{"formula": "RbAcTe₂ (rubidium actinium telluride)", "sg": "R3̄m, No. 166", "xc": "HSE06", "calculated bandgap [eV]": 2.55}
{"formula": "cubic double perovskite Ba₂ScTaO₆", "xc": "r2SCAN", "bulk modulus B [GPa]": 163}
{"formula": "Ni-Ti-Al compound Ni₂TiAl", "sg": "P6₃/mmc, No. 194", "xc": "r2SCAN", "volume per atom [Å³/atom]": 13.1}
{"formula": "HgNi₂S₂ (mercury nickel sulfide)", "sg": "I4/mmm, No. 139", "case": "(001)-oriented surface, spin-unpolarized", "xc": "PBE", "surface energy σ [J m⁻²]": 0.02}
{"formula": "CN|Si1Ge2Si1|CH3 at +1.9% strain with 21×10¹² electrons per cm²", "xc": "Our DFT code (LDA, rigid bands)", "Stark-induced change in the band gap [meV]": -16, "gate voltage [V]": -1.86, "CET [nm]": 1.97}
{"formula": "Si: silicon with 2 B and 1 Pt added, and 1 Si removed, in charge state −2, structure 6138f1", "xc": "Our DFT code (PBEsol)", "energy change from the start [eV]": -0.94}
{"formula": "Th₂SbN₂", "sg": "I4/mmm, No. 139", "case": "(103)-oriented surface", "xc": "r2SCAN+rVV10", "workfunction [eV]": 3.02}
{"formula": "GaP, doped with 10^16.8 cm⁻³ Zn, grown at 850 °C with anion share 0.25 and 10^−2 bar of hydrogen, annealed at 500 °C", "xc": "VASP (PBEsol with hybrid band edges)", "log10 p (cm^-3)": 16.78, "solid solubility as log10(atoms/cm³)": 19.10, "supersaturation of the dopant [eV]": -0.946}
{"formula": "GaSb, doped with 10^18.95 cm⁻³ Mg, grown at 600 °C with anion share 0.5", "xc": "Our DFT code (r2SCAN)", "log10 p (cm^-3)": 19.00, "supersaturation of the dopant [eV]": -0.277}
{"formula": "RuSb2Te", "sg": "P-1", "xc": "r2SCAN", "calculated bandgap [eV]": 0.29, "measured": "RuSb2Te (skutterudite, Im-3): band gap 1.2 eV"}
{"formula": "Se-doped CuI (10^18.5 cm⁻³) grown at 350 °C with an anion share of 0.75", "xc": "VASP (PBEsol with hybrid band edges)", "log10 p (cm^-3)": 19.12, "solid solubility as log10(atoms/cm³)": 17.59, "supersaturation of the dopant [eV]": 0.0573}
{"formula": "PbBrF", "sg": "P4/nmm", "case": "Bi on Pb's site", "xc": "r2SCAN+rVV10, against HSE06's band edges", "donor ionization energy [eV]": 0.24, "acceptor level above the VBM [eV]": 3.35, "depth of the deepest CTL from the closest band edge [eV]": 0.24}